{"compound": "IrNiIn4", "space_group": "P4/mmm", "system": "at the lattice parameters of IrNiSn4", "method": "PBEsol", "density of states within about 0.2 eV of the Fermi level [states/eV per atom]": 0.474}
{"compound": "Li3Ru", "space_group": "P6_3/mmc", "method": "PBEsol", "density of states within about 0.2 eV of the Fermi level [states/eV per atom]": 0.904, "spin polarisation near the Fermi level [%]": -34.61, "largest spin moment on one atom [μB]": 0.619}
{"compound": "Y2PdTe", "space_group": "R-3m", "method": "GAM", "density of states within about 0.2 eV of the Fermi level [states/eV per atom]": 0.688, "mean Fermi velocity [10⁵ m/s]": 3.388, "Drude plasma energy (mean over directions) [eV]": 2.963, "Drude plasma energy (in the basal plane) [eV]": 2.790, "Drude plasma energy (along c) [eV]": 3.281, "resistivity times mean free path, ρλ (mean over directions) [10⁻¹⁶ Ω m²]": 23.13}
{"compound": "Mg3AgCu2", "space_group": "P4/mmm", "method": "r²SCAN", "density of states within about 0.2 eV of the Fermi level [states/eV per atom]": 0.291, "Drude plasma energy (mean over directions) [eV]": 8.228, "Drude plasma energy (in the basal plane) [eV]": 8.301, "Drude plasma energy (along c) [eV]": 8.081, "resistivity times mean free path, ρλ (mean over directions) [10⁻¹⁶ Ω m²]": 9.114, "resistivity times mean free path, ρλ (in the basal plane) [10⁻¹⁶ Ω m²]": 8.856}
{"compound": "Mg3Y2La", "space_group": "P4/mmm", "system": "at the lattice parameters of Mg3Y2Sc", "method": "PBEsol+SOC", "density of states within about 0.2 eV of the Fermi level [states/eV per atom]": 1.020}
{"compound": "Ge4Si3C", "space_group": "Pm", "system": "-2.4% biaxial strain in the (100) plane", "method": "r²SCAN", "density of states within about 0.2 eV of the Fermi level [states/eV per atom]": 0.113, "energy relative to the unstrained cell [meV/atom]": 14.94, "mean in-plane stress, positive in tension [GPa]": -5.487}
{"compound": "Ga5As2Sb3", "space_group": "R-3m", "method": "HSE12", "density of states within about 0.2 eV of the Fermi level [states/eV per atom]": 0.355}
{"compound": "Cd2Si", "space_group": "Fm-3m", "method": "r²SCAN", "density of states within about 0.2 eV of the Fermi level [states/eV per atom]": 0.192, "mean Fermi velocity [10⁵ m/s]": 9.207}
{"compound": "cubic Ni4N", "system": "(001) in-plane biaxial strain of +2.4%, no out-of-plane cell relaxation", "method": "optB88-vdW+SOC", "density of states within about 0.2 eV of the Fermi level [states/eV per atom]": 1.686, "largest spin moment on one atom [μB]": 0.642, "largest orbital moment on one atom, in size [μB]": 0.105}
{"compound": "WRu2Zn", "space_group": "Fm-3m", "method": "vdW-DF3-opt1", "density of states within about 0.2 eV of the Fermi level [states/eV per atom]": 0.158, "mean Fermi velocity [10⁵ m/s]": 5.126}
{"compound": "TaNb6Zn", "space_group": "Pm-3", "method": "r2SCAN+SOC", "density of states within about 0.2 eV of the Fermi level [states/eV per atom]": 1.086}
{"compound": "NbMo3", "space_group": "Fm-3m", "method": "PBEsol+SOC", "density of states within about 0.2 eV of the Fermi level [states/eV per atom]": 0.529, "mean Fermi velocity [10⁵ m/s]": 6.820}
{"compound": "Sn4SiGe5", "space_group": "Imm2", "system": "-3% equibiaxial strain in (010)", "method": "vdW-DF3-opt1", "density of states within about 0.2 eV of the Fermi level [states/eV per atom]": 0.100}
{"compound": "ZrCu2Hg", "space_group": "Fm-3m", "method": "PBEsol", "density of states within about 0.2 eV of the Fermi level [states/eV per atom]": 0.335, "mean Fermi velocity [10⁵ m/s]": 5.609}
{"compound": "ZrWS2Te2", "space_group": "P3m1", "system": "at the lattice parameters of TiWS2Te2", "method": "r2SCAN+rVV10+SOC", "density of states within about 0.2 eV of the Fermi level [states/eV per atom]": 0.446}
{"compound": "BaRh2GeAs", "space_group": "I4mm", "system": "(001) in-plane biaxial strain of +3%, no out-of-plane cell relaxation", "method": "HISS+SOC", "density of states within about 0.2 eV of the Fermi level [states/eV per atom]": 0.363, "energy relative to the unstrained cell [meV/atom]": 25.62, "mean in-plane stress, positive in tension [GPa]": 5.835}
{"compound": "RuRhP", "space_group": "F-43m", "method": "HSEsol", "density of states within about 0.2 eV of the Fermi level [states/eV per atom]": 0.620, "mean Fermi velocity [10⁵ m/s]": 7.593}
{"compound": "Nb2Ta2GeSi", "space_group": "P4mm", "method": "r²SCAN", "density of states within about 0.2 eV of the Fermi level [states/eV per atom]": 0.502}
{"compound": "TaS2", "space_group": "R-3m", "method": "HSE06", "density of states within about 0.2 eV of the Fermi level [states/eV per atom]": 0.424, "mean Fermi velocity [10⁵ m/s]": 6.265}
{"compound": "LaMo5", "space_group": "P4/mmm", "method": "optB88-vdW", "density of states within about 0.2 eV of the Fermi level [states/eV per atom]": 1.077}
{"compound": "Heusler FeCo2Ge", "space_group": "Fm-3m", "system": "+2.4% uniaxial strain along [110], other dimensions held", "method": "PBEsol", "density of states within about 0.2 eV of the Fermi level [states/eV per atom]": 1.120, "mean Fermi velocity [10⁵ m/s]": 2.140, "spin polarisation near the Fermi level [%]": -66.07, "largest spin moment on one atom [μB]": 2.833, "energy relative to the unstrained cell [meV/atom]": 6.413, "uniaxial stress, positive in tension [GPa]": 7.588}
{"compound": "Zn2Ni3As", "space_group": "R-3m", "method": "HSE06", "remark": "doubtful: the average over energy may be far from the value at the Fermi level itself, and can even change the other way", "density of states within about 0.2 eV of the Fermi level [states/eV per atom]": 0.398}
{"compound": "RbPtH2", "space_group": "Cmcm", "method": "HSE06", "remark": "doubtful: the k-mesh, or the interpolation on it, may be too coarse", "density of states within about 0.2 eV of the Fermi level [states/eV per atom]": 0.145}
{"compound": "NiSn", "space_group": "P213", "method": "HSE12s", "density of states within about 0.2 eV of the Fermi level [states/eV per atom]": 0.244}
{"compound": "Hf4CuGaC2", "space_group": "P-6m2", "method": "r²SCAN", "density of states within about 0.2 eV of the Fermi level [states/eV per atom]": 0.466}
{"compound": "WNb2Si2", "space_group": "P4/mbm", "method": "r2SCAN+D3(BJ)-ATM", "density of states within about 0.2 eV of the Fermi level [states/eV per atom]": 0.517}
{"compound": "Heusler MnCo2Si", "space_group": "Fm-3m", "system": "-1% equibiaxial strain in (001)", "method": "PBEsol", "density of states within about 0.2 eV of the Fermi level [states/eV per atom]": 0.306, "mean Fermi velocity [10⁵ m/s]": 5.067, "spin polarisation near the Fermi level [%]": 96.33, "largest spin moment on one atom [μB]": 2.903, "energy relative to the unstrained cell [meV/atom]": 2.093, "mean in-plane stress, positive in tension [GPa]": -3.216, "experiment": "unstrained MnCo2Si (Heusler, Fm-3m): ordered moment = 3.57 μB (for Mn)"}
{"compound": "HfTaAl", "space_group": "Ima2", "system": "at the lattice parameters of HfTaGa", "method": "LDA", "density of states within about 0.2 eV of the Fermi level [states/eV per atom]": 0.510}
{"compound": "Pt3GeSi2", "space_group": "C222", "method": "PBEsol", "density of states within about 0.2 eV of the Fermi level [states/eV per atom]": 0.402, "Drude plasma energy (mean over directions) [eV]": 6.187, "resistivity times mean free path, ρλ (mean over directions) [10⁻¹⁶ Ω m²]": 10.44}
{"compound": "SrLaAgAl", "space_group": "F-43m", "system": "at the lattice parameters of SrLaAgSn", "method": "r²SCAN", "density of states within about 0.2 eV of the Fermi level [states/eV per atom]": 0.736, "mean Fermi velocity [10⁵ m/s]": 4.005, "Drude plasma energy (mean over directions) [eV]": 3.870}
{"compound": "Pt2NiCuAl2", "space_group": "R3m", "system": "shear strain of +4.5% between the [1-100] and [11-20] directions", "method": "HSE06", "density of states within about 0.2 eV of the Fermi level [states/eV per atom]": 0.301, "energy relative to the unstrained cell [meV/atom]": 0.657, "shear stress [GPa]": 0.243}
{"compound": "TiMoCSi", "space_group": "Pmm2", "method": "PBEsol", "density of states within about 0.2 eV of the Fermi level [states/eV per atom]": 0.577, "shear modulus (Hill average) [GPa]": 79.97, "Young's modulus (Hill average) [GPa]": 210.3, "Poisson's ratio (Hill average)": 0.315, "longitudinal speed of sound in a polycrystal [km/s]": 7.102, "transverse speed of sound in a polycrystal [km/s]": 3.693}